Task: estimate the r2SCAN result for YPd (space group Pnma).
Answer: G-modulus 28 GPa and Young's modulus of elasticity 76 GPa

Q: What does r2SCAN give for KHfON (space group P4/nmm)?
A: The G-modulus is 34 GPa and the Young's modulus of elasticity is 89 GPa.

Task: estimate the r2SCAN+rVV10 result for Cu₄NiPt₄IrTe₁₁I₄ (space group C2/m).
Answer: G-modulus 17 GPa and Young's modulus of elasticity 45 GPa

Task: estimate the r2SCAN result for La₄Be₂Al₂O₁₁ (space group C2).
Answer: G-modulus 100 GPa and Young's modulus of elasticity 253 GPa

Q: What does r2SCAN give for Sc₃MgB₄F (space group P3m1)?
A: The G-modulus is 81 GPa and the Young's modulus of elasticity is 197 GPa.

Task: estimate the r2SCAN result for Tl₄S₃ (space group Pnma).
Answer: G-modulus 7 GPa and Young's modulus of elasticity 18 GPa

Task: estimate the PBEsol result for CoZn (space group Pmma).
Answer: G-modulus 63 GPa and Young's modulus of elasticity 167 GPa

Q: What does r2SCAN give for GaHfO₃ (space group P-31m)?
A: The G-modulus is 50 GPa and the Young's modulus of elasticity is 131 GPa.

Task: estimate the r2SCAN+U result for Zn₃V₂O₈ (space group P2₁/c).
Answer: G-modulus 27 GPa and Young's modulus of elasticity 70 GPa

Task: estimate the PBEsol result for TbFeSi (space group P4/nmm).
Answer: G-modulus 56 GPa and Young's modulus of elasticity 143 GPa

Task: estimate the r2SCAN result for Y₂Ru₂In (space group P4/mbm).
Answer: G-modulus 34 GPa and Young's modulus of elasticity 92 GPa

Task: estimate the LDA result for Zr3N (space group P6322).
Answer: G-modulus 62 GPa and Young's modulus of elasticity 163 GPa

Q: What does r2SCAN give for VO₂F (space group Cc)?
A: The G-modulus is 29 GPa and the Young's modulus of elasticity is 68 GPa.

Q: What does r2SCAN+rVV10 give for CuGa₃As₂Te₂ (space group P-4m2)?
A: The G-modulus is 36 GPa and the Young's modulus of elasticity is 91 GPa.

Task: estimate the r2SCAN+rVV10 result for Li₄GeTeSe₃ (space group Pmn2₁).
Answer: G-modulus 13 GPa and Young's modulus of elasticity 32 GPa

Task: estimate the r2SCAN result for Na₂SrV₄O₁₂ (space group P4/nbm).
Answer: G-modulus 26 GPa and Young's modulus of elasticity 66 GPa